Calculated properties

With r2SCAN, we obtain for Sn on Si's site next to interstitial H in diamond cubic Si in Fd-3m (net spin 0 μB at charge +1 and 1 μB at charge 0, in a metastable form at charge 0) (remark: one charge is never the lowest (negative U); such values missed their lab check) an emission width at 0 K (hole capture at charge 0) of 0.04 eV.
With HISS, we obtain for the Pt$_{\mathrm{Hf}}$ defect in monoclinic ordered Hf$_{0.5}$Zr$_{0.5}$O$_{2}$ in Pc (total magnetic moment 1 μB for q = +1 and 0 μB for q = 0) (remark: such values missed their lab check) an emission width at 0 K (electron capture at charge +1) of 0.51 eV.
Calculations on C on O's site in monoclinic HfO2 in P21/c (on the O site with 3 Hf neighbours at a mean 2.08 Å, net spin 0 μB at charge +4 and 1 μB at charge +3, in a metastable form at charge +4) with HISS (remark: it has rearranged away from the named sites; such values missed their lab check) yield an emission width at 0 K (electron capture at charge +4) of 0.58 eV.
Calculations on B on Si's site next to a vacancy of Si in 4H-SiC in P63mc (on the hexagonal site of Si and the hexagonal site of Si, net spin 2 μB at charge -1 and 3 μB at charge -2, in a metastable form at charge -1) with HSE06 (remark: may be a broken-symmetry spin state; the spin is unsure; the pair isn't bound at some charges; such values missed their lab check) yield an emission width at 0 K (electron capture at charge -1) of 0.32 eV and an emission width at 0 K (hole capture at charge -2) of 0.32 eV.
With DD-r2SCAN, we obtain for the Ag$_{\mathrm{Ga}}$ defect in monoclinic gallium(III) oxide (at the Ga site with 6 O neighbors (average distance 2.00 Å), spin moment 2 μB in the 0 charge state and 1 μB in the -1 charge state) (remark: such values missed their lab check) an emission width at 0 K (electron capture at charge 0) of 0.54 eV.
Calculations on the Se$_{\mathrm{O}}$ defect in alpha-aluminum oxide (total magnetic moment 1 μB for q = +1 and 0 μB for q = 0) with HSE06 (remark: one charge is never the lowest (negative U); such values missed their lab check) yield an emission width at 0 K (electron capture at charge +1) of 0.73 eV and an emission width at 0 K (hole capture at charge 0) of 0.68 eV.
Calculations on a vacancy of Ga next to a vacancy of N in wurtzite GaN in P63mc (net spin 1 μB at charge +1 and 0 μB at charge 0) with HSE06 (remark: such values missed their lab check) yield an emission width at 0 K (electron capture at charge +1) of 0.42 eV.
Calculations on the Ir$_{\mathrm{Si}}$ defect in quartz (silica) in P3$_{2}$21 (N↑ − N↓ equivalent to 2 μB at q = +1 and 3 μB at q = 0, higher-lying local minimum at q = +1) with HISS (remark: such values missed their lab check) yield an emission width at 0 K (electron capture at charge +1) of 0.58 eV and an emission width at 0 K (hole capture at charge 0) of 0.58 eV.
With DD-r2SCAN, we obtain for the Os$_{\mathrm{Zr}}$ defect in baddeleyite (zirconium dioxide) (N↑ − N↓ equivalent to 0 μB at q = -2 and 1 μB at q = -3, higher-lying local minimum at q = -2) (remark: a lower electronic state was found; one charge is never the lowest (negative U); one vibration describes it poorly; the host also self-traps holes; such values missed their lab check) an emission width at 0 K (hole capture at charge -3) of 0.39 eV.
Calculations on a vacancy of Ga next to a vacancy of O in InGaZnO4 in P2/m (with its cations ordered, on the O site with 2 Ga + 2 Zn neighbours at a mean 1.99 Å, net spin 2 μB at charge +1 and 1 μB at charge 0) with r2SCAN (remark: one charge is never the lowest (negative U); such values missed their lab check) yield an emission width at 0 K (electron capture at charge +1) of 0.36 eV.
With HISS, we obtain for the Ge$_{\mathrm{i}}$ defect in zinc-blende Si$_{0.5}$Ge$_{0.5}$ in F$\bar{4}$3m (alloy with ordered site occupancy, spin-only moment 0 μ_B at charge state +2, 1 μ_B at charge state +1) (remark: one charge is never the lowest (negative U); such values missed their lab check) an emission width at 0 K (electron capture at charge +2) of 0.09 eV and an emission width at 0 K (hole capture at charge +1) of 0.11 eV.
With HSE06, we obtain for the As$_{\mathrm{Si}}$ defect in beta-silicon nitride in P6$_{3}$/m (total magnetic moment 0 μB for q = -1 and 1 μB for q = -2) (remark: it has rearranged away from the named sites; one charge is never the lowest (negative U); such values missed their lab check) an emission width at 0 K (hole capture at charge -2) of 0.59 eV.
With DD-r2SCAN, we obtain for Y on Al's site next to a vacancy of Al in wurtzite AlN in P63mc (net spin 2 μB at charge -1 and 1 μB at charge -2, in a metastable form at charge -2) (remark: such values missed their lab check) an emission width at 0 K (electron capture at charge -1) of 0.53 eV and an emission width at 0 K (hole capture at charge -2) of 0.47 eV.
Calculations on vanadium (V, which isn't a vacancy) on Ga's site in zinc-blende GaAs in F-43m (net spin 2 μB at charge 0 and 3 μB at charge -1) with DD-r2SCAN (remark: such values missed their lab check) yield an emission width at 0 K (hole capture at charge -1) of 0.12 eV.
Calculations on the Cr$_{\mathrm{In}}$ defect in bixbyite indium(III) oxide (6-fold O-coordinated In site, mean distance 2.19 Å, total magnetic moment 2 μB for q = +1 and 3 μB for q = 0, metastable configuration for q = 0) with DD-r2SCAN (remark: the host also self-traps holes; such values missed their lab check) yield an emission width at 0 K (hole capture at charge 0) of 0.50 eV.